Q: What does optB86b-vdW give for TiCrN₂ (space group P4/mmm, #123) ((110) biaxial strain, ε∥ = +2.4%, ε⊥ = 0)?
A: The density of states within about 0.2 eV of the Fermi level is 0.374 states/eV per atom, the mean Fermi velocity is 5.141 10⁵ m/s, the spin polarisation near the Fermi level is -9.18 % and the largest spin moment on one atom is 2.394 μB.

Q: What does r²SCANh give for Li4TaCo3O8 (space group R-3m) (-4.5% uniaxial strain along [0001])?
A: The largest spin moment on one atom is 2.842 μB.

Q: What does GGA-PBE give for CuPtAsI (space group P3m1, #156)?
A: The formation energy is 0.02 eV/atom.

Task: estimate the MACE-MPA-0 (machine-learned potential) result for VNi₃Si₄ (space group Pm, #6) (remark: without LO-TO splitting).
Answer: highest zone-center phonon frequency 335 cm-1

Q: What does GGA-PBEsol give for Sn₃Ti₃P₈ (space group P6̄, #174) (pressurized to 1 GPa)?
A: The density of states within about 0.4 eV of the Fermi level is 0.339 states/eV per atom.

Task: estimate the PET-OMAD-S (machine-learned potential) result for a sheet of SnSSe.
Answer: lowest optical phonon at the zone centre (negative if imaginary) -84.66 cm⁻¹

Q: What does Stillinger-Weber (force field) give for a sheet of WTe₂ (+1.6% in-plane uniaxial strain perpendicular to the shortest lattice vector, other dimensions fixed) (remark: without LO-TO splitting)?
A: The highest zone-center phonon frequency is 264 cm-1.

Q: What does MACE-MPA-0+D3(BJ) (machine-learned potential) give for CdAgPO₄ (space group Cmcm, #63)?
A: The shear modulus (Hill average) is 30.17 GPa, the Young's modulus (Hill average) is 82.63 GPa, the Poisson's ratio (Hill average) is 0.369, the longitudinal speed of sound in a polycrystal is 4.977 km/s, the transverse speed of sound in a polycrystal is 2.265 km/s and the elastic Debye temperature is 325.7 K.

Q: What does GGA-PBEsol give for ordered Ta₀.₅Nb₀.₅Re (space group C2/m, #12)?
A: The density of states within about 0.2 eV of the Fermi level is 0.563 states/eV per atom and the mean Fermi velocity is 6.276 10⁵ m/s.

Task: estimate the HSE06@PBE result for SnSi2GeO8 (space group P1).
Answer: calculated band gap 5.14 eV

Task: estimate the GGA-PBE result for HfZrSn₂S₈ (space group C2/m, #12) (uniaxial ε_[010] = +1%, ε⊥ = 0).
Answer: energy relative to the unstrained cell 0.481 meV/atom and uniaxial stress, positive in tension 0.717 GPa

Q: What does GGA-PBEsol give for TiTaC₂ (space group R3̄m, #166) ((0001) in-plane biaxial strain of +0.5%)?
A: The lattice constant a is 3.112 Å, the lattice constant c is 15.07 Å, the density is 9.964 g/cm³, the mean distance to the nearest neighbour is 2.186 Å, the shortest distance from Ti to its first shell of neighbours is 2.180 Å and the longest distance from Ti to its first shell of neighbours is 2.180 Å.

Q: What does GGA-PBE give for ZnTiCO (space group R3m, #160)?
A: The shear modulus (Hill average) is 36.21 GPa, the Young's modulus (Hill average) is 95.75 GPa, the elastic constant C11 is 237.1 GPa, the elastic constant C12 is 132.2 GPa, the elastic constant C13 is 54.84 GPa and the elastic constant C33 is 66.54 GPa.

Task: estimate the HSEsol result for PbSb2O6-type CaSb2O6 (space group P-31m) (+0.8% biaxial strain in the (10-10) plane).
Answer: calculated band gap 4.44 eV
Measurements on unstrained CaSb2O6 (layered structure, P-31m) find a band gap of 3.6 eV.

Q: What does r²SCAN give for Cd2Be2ZnTe5 (space group R3m)?
A: The mean electron effective mass is 0.14 m_e.

Task: estimate the SevenNet-l3i5+D3(BJ) (machine-learned potential) result for Cs2CdZnO3 (space group Pc).
Answer: formation energy -1.20 eV/atom

Task: estimate the vdW-DF-C09 result for NbWO4 (space group I-4m2).
Answer: density of states within about 0.2 eV of the Fermi level 0.233 states/eV per atom

Task: estimate the HSE06@PBE result for CaSnO₃ (space group R3m, #160) (pressurized to 16 GPa).
Answer: calculated band gap 4.88 eV
In experiments on CaSnO3 (orthorhombic perovskite) at ambient pressure, the band gap is 4.4 eV.

Task: estimate the LDA result for InGa2AlO6 (space group Cm) (at 6 GPa).
Answer: calculated smallest direct gap 2.189 eV

Q: What does mBJ give for Zn₄GeSiO₈ (space group I4̄, #82) (remark: doubtful)?
A: The hole mass (harmonic mean over directions) is 3.382 m_e.

Task: estimate the LDA result for HfZrN2 (space group P-3m1) (-0.75% uniaxial strain along [11-20]).
Answer: density of states within about 0.2 eV of the Fermi level 0.277 states/eV per atom, energy relative to the unstrained cell 1.059 meV/atom and uniaxial stress, positive in tension -3.700 GPa

Q: What does MACE-MPA-0 (machine-learned potential) give for Y3AlO6 (space group Cm)?
A: The shear modulus (Hill average) is 40.60 GPa and the Young's modulus (Hill average) is 102.5 GPa.

Q: What does LDA give for Ti₄NbN₅ (space group C2/m, #12)?
A: The density of states within about 0.2 eV of the Fermi level is 0.426 states/eV per atom.

Task: estimate the GGA-PBE result for ReTe₂ (space group Pa3̄, #205) ((110) in-plane biaxial strain of +0.8%).
Answer: density 10.26 g/cm³, mean distance to the nearest neighbour 2.711 Å, shortest distance from Te to its first shell of neighbours 2.704 Å, longest distance from Te to its first shell of neighbours 3.033 Å and strain normal to the (110) plane -0.587 %
In experiments on unstrained ReTe2 (orthorhombic, Pbca), the density is 9.712 g/cm³ (X-ray density).

Task: estimate the WC result for TiNi₂Sb (space group P6₃/mmc, #194) (lattice fixed to that of HfNi₂Sb).
Answer: density of states within about 0.2 eV of the Fermi level 0.842 states/eV per atom

Task: estimate the SevenNet-0+D3(BJ) (machine-learned potential) result for Sc2ZnSiO6 (space group P21/c).
Answer: bulk modulus 183 GPa

Q: What does LDA give for BC₂N (space group Pmm2, #25) (uniaxial [010] strain of +1.5%)?
A: The energy relative to the unstrained cell is 3.613 meV/atom and the uniaxial stress, positive in tension is 13.11 GPa.

Q: What does HSE06@PBE give for ZnInGaTe₄ (space group C2, #5)?
A: The calculated smallest direct gap is 1.636 eV.

Task: estimate the GGA-PBEsol result for LiHV₂O₆ (space group R3, #146) (pressurized to 1.5 GPa).
Answer: calculated band gap 2.04 eV

Task: estimate the r²SCAN+rVV10 result for CuAl2-type In2Cu (space group I4/mcm).
Answer: calculated band gap 0.00 eV

Q: What does r²SCAN give for Zr₅Al₂C₃ (space group R3̄m, #166) ((0001) in-plane biaxial strain of +0.5%)?
A: The density of states within about 0.2 eV of the Fermi level is 0.247 states/eV per atom.

Task: estimate the SevenNet-l3i5 (machine-learned potential) result for AlNbO₄ (space group P2/c, #13).
Answer: volume 10.4 Å³/atom